Crystal  Space group  System  Method  Remark  Result
orthorhombic TiNbO4  Cmmm  -  GGA-PBEsol  -  a-axis lattice constant 6.623 Å; b-axis length 6.760 Å; unit cell dimension c 2.954 Å; volumetric mass density 5.142 g/cm³; average nearest-neighbor distance 1.982 Å; shortest interatomic distance d_min 1.968 Å
PbPTe3  R-3  -  rev-vdW-DF2  -  mean atomic volume 33 Å^3/atom
CdIn3  P63/mmc  (0001) surface, 5.4 Å film  GGA-PBE  -  average nearest-neighbor distance 3.293 Å; geometric slab thickness excluding atomic radii 2.877 Å; shortest interatomic distance d_min 3.276 Å
rhombohedral CuGaAsBr  R3m  (11-20) face, film thickness 4.1 Å  GGA-PBE  -  average nearest-neighbor distance 2.364 Å; geometric slab thickness excluding atomic radii 2.867 Å; shortest interatomic distance d_min 2.314 Å
rhombohedral Cs4CdAsP  R3m  (11-20) face, film thickness 15.5 Å  HSE06@PBE  -  electron affinity (EA) 1.8 eV
rhombohedral LiYNCl  R3m  neutral interstitial H (H(i)), 28-site supercell  GGA-PBE  -  net magnetic moment of the simulation cell (spin only) 1 μB; largest on-site spin moment 0.164 μB
pyrite palladium diselenide  -  neutral Se vacancy (V(Se)), 24-site supercell, μ_Pd at the Pd-rich limit  MACE-MPA-0 (machine-learned potential)  -  ΔEf 0.4 eV
trigonal Cu2Al3  P-3m1  (0001) face, film thickness 10.1 Å  revPBE  -  work function Φ 4.2 eV
rhombohedral CdHgZr2S6  R32  -  LDA  doubtful: it includes the strain energy of another functional's geometry  excess enthalpy over a mechanical mixture of R-3c HgZrS3 and R-3c CdZrS3 0.266 meV/atom
InGaTe2  -  Ge atom occupying a Ga lattice site (Ge(Ga)) in a sheet, with 25% germanium  GGA-PBEsol  doubtful  work function Φ 4.2 eV
monoclinic RbNaH2O2  Pm  neutral interstitial F (F(i)), 36-atom supercell, +1% in-plane biaxial strain, (001)-oriented in the ordered crystal's frame, pure-element reservoirs  LDA  doubtful: it includes the strain energy of another functional's geometry  ΔEf -2.3 eV
tetragonal RhCuAl4  I422  neutral Cu vacancy (V(Cu)), pure-element reservoirs, 24-atom supercell  PW91  doubtful: it includes the strain energy of another functional's geometry  ΔEf 1.1 eV